Simulation summary

Formula, Symmetry, System, Theory, Remark, Result
Rb2YScS4, -, "(11-20) film, about 8 Å thick, with Na for the outermost Rb", LDA, -, E_vac − E_VBM 4.61 eV
cubic MnBe₃Se₄, P4̄3m, -, GGA-PBEsol, not the ground state, compression modulus 72 GPa
InSbSSe2, P3m1, "sheet, 3 layers", rVV10, doubtful, EA 4.65 eV
orthorhombic MoVSe₄, Pmma, "neutral Se-on-vanadium antisite, 24-atom supercell", r2SCAN+rVV10, doubtful, cell spin magnetic moment 2.442 μ_B
tetragonal Mg₄Pd₃In, P4/mmm, -, rVV10, -, electronic DOS in a window of about ±0.4 eV centered on the Fermi energy 0.340 states/eV per atom
tetragonal RuPb₂, P4/mmm, -, optB86b-vdW, -, electronic DOS in a window of about ±0.4 eV centered on the Fermi energy 1.013 states/eV per atom
orthorhombic RbCu₂VS₄, Ama2, "substitutional Cs on the Rb site, on 1 of 4 sublattice sites", PET-OMat-S (machine-learned potential), -, substitution energy -0.15 eV
Ta2NbWSi8, P2/m, "Hf substituting for Ta (site 2 of 2), 1 in 8", r2SCAN+D3(BJ)+SOC, doubtful: it includes the strain energy of another functional's geometry, substitution energy 0.50 eV
monoclinic Ge₂ZrF₈, C2/m, "two-dimensional structure, 3-layer", HSE, -, computed Eg (direct) 5.811 eV
rhombohedral CaMnIn₄Se₈, R3m, "substitutional Ga on the In site (6-fold site), on 1 of 8 sublattice sites", PBEsol+DMFT, -, maximum PM-phase persistent d-shell moment 4.430 μ_B; instantaneous d-shell moment (maximum over sites) 4.478 μ_B
hexagonal Sc₁₀Ge₃As₃, P6̄2m, -, r²SCAN, -, a-axis lattice constant 7.935 Å; unit-cell edge length c 5.814 Å
rhombohedral FeIr₂Pd, R3̄m, "(112̄0) surface plane, 5.4 Å thick", HSE, -, net spin moment 1.31 Bohr magnetons per atom